{"compound": "ZnHfO3", "space_group": "R3c", "method": "DFT-PBEsol", "bulk modulus [GPa]": 189}
{"compound": "Sr2CaTi2O7", "space_group": "I4mm", "method": "PBE+U", "computed band gap [eV]": 2.19}
{"compound": "CoZn", "space_group": "P6/mmm", "system": "spins ferromagnetic", "method": "DFT-PBE", "volume [Å³/atom]": 14.6}
{"compound": "InGa3P4", "space_group": "R3m", "system": "+2.4% uniaxial strain along [1-100], other dimensions held", "method": "DFT (LDA)", "hole mass (harmonic mean over directions) [m_e]": 0.187, "energy relative to the unstrained cell [meV/atom]": 5.676, "uniaxial stress, positive in tension [GPa]": 3.528}
{"compound": "InGa2P3", "space_group": "P3m1", "method": "GFN1-xTB (tight binding)", "elastic constant C44 [GPa]": 31.11, "Poisson's ratio (Hill average)": 0.289, "Vickers hardness (empirical estimate) [GPa]": 5.260, "longitudinal speed of sound in a polycrystal [km/s]": 5.356, "transverse speed of sound in a polycrystal [km/s]": 2.916, "elastic Debye temperature [K]": 338.3}
{"compound": "CsZnVO4", "space_group": "Pna2_1", "method": "PBE+U", "formation energy [eV/atom]": -2.28}
{"compound": "CaMnF4", "space_group": "I4/mcm", "method": "SevenNet-l3i5 (machine-learned potential)", "lowest optical phonon at the zone centre (negative if imaginary) [cm⁻¹]": -79.50}
{"compound": "Pb3CdSSe3", "space_group": "R3m", "system": "+1% biaxial strain in the (0001) plane", "method": "DFT-PBE", "hole mass (harmonic mean over directions) [m_e]": 0.224, "energy relative to the unstrained cell [meV/atom]": 1.345, "mean in-plane stress, positive in tension [GPa]": 0.743}
{"compound": "CoNiGe4", "space_group": "R-3m", "system": "-1% uniaxial strain along [0001]", "method": "DFT (LDA)", "computed band gap [eV]": 0.00}
{"compound": "1T-VTe2", "space_group": "P-3m1", "system": "+1% uniaxial strain along [0001]", "method": "r2SCAN+rVV10", "density of states within about 0.2 eV of the Fermi level [states/eV per atom]": 0.638, "mean Fermi velocity [10⁵ m/s]": 2.640, "spin polarisation near the Fermi level [%]": 71.59, "largest spin moment on one atom [μB]": 1.512}
{"compound": "Pt4GeSi", "space_group": "P-6m2", "method": "PET-OMat-S (machine-learned potential)", "volume [Å³/atom]": 15.6}
{"compound": "PtCo2Ni", "space_group": "P4/mmm", "method": "EAM (force field)", "bulk modulus [GPa]": 198}
{"compound": "TiSi", "space_group": "Cmmm", "system": "-2.4% uniaxial strain along [001], other dimensions held", "method": "DFT (LDA)", "remark": "without LO-TO splitting", "highest zone-center phonon frequency [cm-1]": 401}
{"compound": "Sn4GeSeTe4", "space_group": "R3m", "method": "DFT-PBEsol", "volume [Å³/atom]": 29.1}
{"compound": "cubic BaTiO3", "space_group": "Pm-3m", "system": "+2.25% shear strain between [110] and [001]", "method": "rigid-ion Morse (force field)", "energy relative to the unstrained cell [meV/atom]": 2.644, "shear stress [GPa]": 2.937}
{"compound": "LiMgPdSn-type MnFeCoGe", "method": "DFT-PBEsol", "density of states within about 0.2 eV of the Fermi level [states/eV per atom]": 0.610, "mean Fermi velocity [10⁵ m/s]": 1.612, "spin polarisation near the Fermi level [%]": 91.01, "largest spin moment on one atom [μB]": 2.580}
{"compound": "Tl2LaLuS4", "space_group": "C2/m", "method": "MACE-MPA-0 (machine-learned potential)", "formation energy [eV/atom]": -1.50}
{"compound": "HfNb3N4", "space_group": "R-3m", "system": "at 8 GPa", "method": "AM05", "density of states within about 0.2 eV of the Fermi level [states/eV per atom]": 0.383}
{"compound": "Li3AgCl4", "space_group": "R-3m", "method": "SevenNet-l3i5+D3(BJ) (machine-learned potential)", "remark": "without LO-TO splitting", "highest zone-center phonon frequency [cm-1]": 404}
{"compound": "HgTiO2Cl2", "space_group": "Pmm2", "method": "vdW-DF-cx", "mean electron effective mass [m_e]": 0.84}
{"compound": "Sb4Se3Te3", "system": "two-dimensional structure, +3% biaxial strain in its plane", "method": "DFT-r2SCAN", "remark": "doubtful", "electron affinity [eV]": 4.59}
{"compound": "In2SeS", "space_group": "R3m", "method": "vdW-DF-cx", "formation energy [eV/atom]": -0.53}
{"compound": "Pb2HgB2O6", "space_group": "R-3m", "method": "MACE-MPA-0 (machine-learned potential)", "formation energy [eV/atom]": -1.66}
{"compound": "W2O5", "space_group": "Cmmm", "method": "rev-vdW-DF2", "longest distance from O to its first shell of neighbours [Å]": 2.186}